formula, space group, system, functional, remark, lowest ω_opt(Γ) (< 0 if imaginary) [1/cm]
Hg4P, R-3m, -, PET-OMat-S (machine-learned potential), doubtful: it relaxed to a cell whose proportions differ from the given one's by over 8%, -71.58
ZnHgTe2, No. 156, -, GGA-PBEsol, -, 21.67
Cd5S3SeTe, No. 44, -, PET-OMat-S+D3(BJ) (machine-learned potential), -, 25.82
Ti3Hf2SiCN3, No. 44, -, PET-MAD-S 1.6 (machine-learned potential), -, 42.36
hcp Co, -, -, GGA-PBEsol, -, 162.0
Cd2STe, No. 156, under biaxial strain of +3% in the (0001) plane, r²SCAN, -, 34.55
rutile SnO2, -, -, PET-OMAD-S+D3(BJ) (machine-learned potential), -, 33.91
LiYOTe, No. 156, -, GGA-PBE, -, 76.51